Calculated properties

compound, space group, system, functional, remark, result
bulk crystalline La₂O₃, P-3m1, etch reaction 1/2 La2O3(s) + 3 HCl(g) + PMe3(g) → LaCl3(PMe3)(g) + 1.5 H2O(g), HSE06-D3(BJ)//r2SCAN+rVV10, only r2SCAN+rVV10 has a lab check's verdict, "overall reaction energy, normalised to the number of atoms removed -0.74 eV"
reaction Si3H8* + Cl* → SiH3SiH2SiH2* + HCl* on Si-terminated MnP-type RhSi(011) (axes b < a < c) precovered with 7.6 Cl per nm², -, simulation cell of 1.58 nm² in the surface plane, RPBE//rev-vdW-DF2, "the layer rearranges into a higher form than its reference, and a lower one may exist; it binds differently on the clean surface; the clean surface's value is doubtful", "change in apparent activation energy relative to the clean surface, both measured from the gas phase 2.77 eV"
clean AlN(101̄0) surface, -, "reaction H2O(g) → OH* + H* (dissociative adsorption; OH goes to the Al atom and H to the N atom) at two top atoms that face each other across a trough (bare Al and bare N), 1.23 nm² slab cell", ωB97M-V//r2SCAN+rVV10, not checked against measurements, "reaction energy with the separated reactants as the zero of energy, to the product -2.82 eV"
bixbyite In₂O₃, -, "v_In–W_In pair, charge +1, spin 1/2, on the In site with 6 O at a mean 2.18 Å and the In site with 6 O at a mean 2.19 Å, about C1 symmetry, nucleus: O with 3 In at 2.16 to 2.30 Å, with the most spin", r2SCAN on HSE06 geometries, this charge is never the stable one, ¹⁷O CQ -12.4 MHz; net spin within the atom's Voronoi cell 0.793 electrons
"amorphous Si₂N₂O surface bearing 1.7 NH₂, 3.4 OH and 3.4 NH nm⁻²", -, "surface N atom (bonded to 2 Si, and to O of the adsorbate; 3.4 Å below the adsorbate-free surface's top heavy atom) beside reacted O2 (split into O (on N) and O (on Si)), adsorbed at a surface density of 0.85 × 10¹⁴ per cm²", r2SCAN ΔSCF on r2SCAN+rVV10 geometries, "its lab check passed, but had no case like this; one small patch, and a learned potential made the glass; the surface is metastable, as it has a lower form; other products may be lower", initial-state component of the N 1s binding energy shift with respect to the substrate line 2.44 eV
amorphous In-Ga-O with In:Ga = 2:1, -, "In atom (bonded to 6 O; 3.23 Å from the defect) at interstitial H (charge -1; as H on metal; nearest metals Ga at 1.8 Å, In at 1.9 Å, Ga at 2.5 Å, Ga at 2.9 Å and Ga at 3.1 Å)", LAK on r2SCAN geometries, "such values missed their lab check, which had only other elements; a learned potential made the glass; usually not the lowest form at this charge", ¹¹⁵In quadrupolar coupling constant C_Q -179 MHz
"Au(100) slab, initially bare, with S surface coverage of 11.9 atoms per square nanometre", -, "reaction 1/2 S2(g) → S(surface), lateral cell area of 1.34 nm²", r2SCAN+rVV10, "this method missed its lab check; a rebuilt layer, which a real surface needn't reach", average reaction energy from zero to this coverage -0.94 eV; ΔEr averaged over the coverage interval starting at 8.9 nm⁻² and ending at this coverage -0.59 eV
Si-I, -, "Sb_Si–Au_Si pair, charge +1, spin 1/2, about Cs symmetry, nucleus: Si with 3 Si at 2.32 to 2.35 Å and 1 Au at 2.42 Å, with the most spin", PBEsol on HSE06 geometries, the ground state is unsure, net spin within the atom's Voronoi cell 0.193 electrons
"GaN(0001), with H on three in four of the top Ga atoms", -, "recoil ejection of N from the surface, N atom 2.31 Å below the topmost atom, with 4 N-Ga bonds to the surface, recoil along the outward surface normal, 1.05 nm² cell, 0 K", r2SCAN molecular dynamics, "not checked against measurements; from the kinematics of one elastic head-on hit from behind, so not a sputtering threshold", E_min for He ions to deliver the threshold recoil 16.8 eV; E_min for Ne ions to deliver the threshold recoil 12.0 eV; E_min for Ar ions to deliver the threshold recoil 15.1 eV; E_min for Kr ions to deliver the threshold recoil 23.7 eV; E_min for Xe ions to deliver the threshold recoil 33.3 eV; minimum electron kinetic energy needed to reach the recoil threshold 69.5 keV
alpha-Al2O3, R-3c, "interstitial Ni, neutral, 1e20 defects/cm³, averaged over directions", PBEsol (partly with r2SCAN force constants) + T-matrix and Boltzmann transport, the same calculation in r2SCAN missed its lab check, lattice thermal conductivity κL at 300 K with the defect modeled as a massless force-constant perturbation 25.8 W/m·K
amorphous 2:1:2 indium-gallium-zinc oxide, -, "O atom (bonded to 2 In and 2 Ga; 2.79 Å from the defect) at interstitial H (charge -1; as a hydroxyl; nearest metals In at 2.6 Å, In at 2.6 Å, Zn at 2.8 Å, In at 2.9 Å and Zn at 3.1 Å)", HSE06 on r2SCAN geometries, "such values missed their lab check; a learned potential made the glass; it may ionize in a larger cell; metals trap two of the electrons, and in HSE06 such forms are almost never as stable as charge +1", C_Q(¹⁷O) 4.00 MHz
isolated Sn adatom at the A step of stepped Re(0001) (square microfacet), -, -, r2SCAN+rVV10, this method missed its lab check on barriers, "upper-terrace diffusion barrier (hopping) 0.040 eV; diffusion barrier for hopping along the lower step edge 0.613 eV; hopping barrier for interlayer transport down the step, measured from the upper-edge site 0.205 eV; ES barrier for descent by hopping, E_saddle(step) − E_saddle(terrace) 0.282 eV; descent saddle-point energy for the exchange mechanism, relative to the upper-edge adsorption site 0.530 eV; excess energy of the exchange-descent transition state over the terrace-diffusion transition state 0.607 eV"
Ni₂Al₃, P3̄m1, "vacancy-mediated Ti diffusion, Ni-site species + V_Ni pair, chemical-potential range cut off by elemental precipitation or spontaneous vacancies, stability against other compounds not imposed", RPBE on r2SCAN geometries, the same calculation in r2SCAN missed its lab check; an upper bound; diffusion in real samples may be far faster, "activation energy of diffusion with equilibrium vacancies, Ni-rich 2.91 eV; activation energy of diffusion with equilibrium vacancies, Al-rich 1.42 eV"
polar orthorhombic (Pca21) HfO2 with Mg on 6.25% of the cation sites and W on 6.25% of the cation sites, -, "stress-free, one quasi-random Hf28Mg2W2O64 cell, uniform polarization reversal through the tetragonal structure", DFT-PBEsol, the same calculation in r2SCAN+rVV10 missed its lab check; the tetragonal structure is distorted; real films switch at far lower fields, "homogeneous-switching coercive field from the path's steepest slope, forward 15.6 MV/cm; backward intrinsic coercive field (maximum-slope estimate from the switching path) 17.2 MV/cm"
Zn_n (n = 3) on bare rutile-phase TiO₂(110), -, lowest-energy flat-lying configuration, r2SCAN+rVV10, depends on the slab's thickness; the flat form isn't level, minimum Zn-Zn interatomic distance in the cluster 2.37 Å; shortest adsorbate–O(surface) distance 2.04 Å; total Bader charge of the cluster 1.48 e; total Hirshfeld spin moment of the cluster 0.0 Bohr magnetons; energy to detach the cluster from the support with its shape held frozen (positive if bound) 3.51 eV
the gas-phase protolysis Ga(CH3)F2 + HF → GaF3 + CH4, -, -, transition-state theory with Eckart tunneling on ωB97M-V//ωB97X-D3(BJ), this method missed its lab check on rates, high-pressure-limit log₁₀(reaction efficiency per collision) at 100 °C -11.0; high-pressure-limit log₁₀(reaction efficiency per collision) at 200 °C -9.6; high-pressure-limit log₁₀(reaction efficiency per collision) at 300 °C -8.6; high-pressure-limit log₁₀(reaction efficiency per collision) at 400 °C -7.9
dissociation of HCHO* into CH₂* and O* on the Si-terminated HfSi(210) surface (lattice parameters b < c < a), -, -, RPBE//rev-vdW-DF2, -, activation energy from the adsorbed reactant 0.91 eV; transition-state energy referenced to the vapour-phase reactant -0.29 eV
"HfO₂:La (Pca2₁, 6.25% cation-site substitution, 1.56% of O sites vacant for charge balance)", -, "(111) layer under equibiaxial strain of -1%, one Hf₃₀La₂O₆₃ special quasi-random cell, domain-wall-free polarization reversal through the tetragonal phase", DFT (LDA), not checked against measurements; the tetragonal structure is distorted, polarisation switching barrier 77.1 meV per formula unit; total energy change on polarization reversal with the dopant configuration frozen 48.0 meV per formula unit; half of the polarisation reversal 2P_s along the c-axis 51.2 μC/cm2
fluorinated monoclinic HfO₂(1̄11) surface (18.3 F/nm²), -, "I atom (bonded to Hf, and to Hf of the surface) of intact adsorbed HfI4, adsorbed at a surface density of 0.76 × 10¹⁴ per cm²", r2SCAN+rVV10, "the surface is metastable, as it has a lower form; at best metastable, as a reacted form is lower; a bond of the surface opens", "iodine–hafnium bond length 3.06 Å; length of the I-Hf bond to the substrate 2.96 Å; height along the surface normal, measured from the adsorbate-free slab's topmost heavy atom 0.7 Å"
amorphous AlF₃ (a-AlF₃), -, "ligand transfer F* + BCl3 → Cl* + BFCl2, which hands Cl to a top Al atom (originally bonded to 5 F), lateral cell area of 1.39 nm²", transition-state theory on RPBE//r2SCAN+rVV10, r2SCAN+rVV10 missed its lab check on barriers; one site of one small amorphous model; the barrier may be largely the molecule's release from another site, "log10 of the rate of passing over the activation barrier in s⁻¹ per available site, gas reactant at 1 Torr, 150 °C -6.3; log10 of the rate of passing over the activation barrier in s⁻¹ per available site, gas reactant at 1 Torr, 250 °C -4.9; log10 of the rate of passing over the activation barrier in s⁻¹ per available site, gas reactant at 1 Torr, 350 °C -3.9"
beta-Ga₂O₃, C2/m, "Liᵢ–Fe_Ga pair, charge +1, spin 5/2, on the Ga site with 6 O at a mean 2.00 Å, about C1 symmetry, nucleus: O with 3 Ga at 1.86 to 2.11 Å and 1 Fe at 2.05 Å, 2.05 Å from the atom with the most spin", DFT-HSE06, -, net p-electron spin within the atom's projector augmented-wave sphere 0.070 electrons
the third transition state in the aqueous cleavage of the Ge-O bond of Ge(OH)3-OGe(OH)3 (a cluster model of GeO2) by water, -, "2 further explicit waters, in pure water, associative path; at this point: Ge-O breaks and 2 H transfers", B3LYP-D4/C-PCM, -, length of the Ge–O bond to the leaving group 1.942 Å; magnitude of the imaginary wavenumber 548 cm^-1
gas-phase ligand exchange Cu(iPr-amd) + SiH2Cl2 → CuH + SiHCl2N(C(CH3)(NCH(CH3)2))(CH(CH3)2), -, "iPr-amd: N,N'-diisopropylacetamidinate", PW6B95-D3(BJ)//ωB97X-D3(BJ), not checked against measurements, enthalpy of the singlet transition state relative to the separated reactants at 298 K -10.0 kJ mol⁻¹
bare Cu(100) surface, -, "surface Cu atom (bonded to 8 Cu, and to Cl and Zr of the adsorbate; 0.1 Å above the adsorbate-free surface's top heavy atom; one of 4 alike) beside intact adsorbed ZrCl4, adsorbed at a surface density of 0.99 × 10¹⁴ per cm²", r2SCAN ΔSCF on r2SCAN+rVV10 geometries, "its lab check passed, but had no case like this", BE(Cu 2p3/2) relative to the Fermi edge with single-line experimental calibration 932.51 eV; Cu 2p3/2 core-level shift with respect to the substrate line -0.29 eV; initial-state component of the Cu 2p3/2 binding energy shift with respect to the substrate line -0.44 eV; final-state (screening) contribution to the Cu 2p3/2 binding energy shift from the substrate line 0.15 eV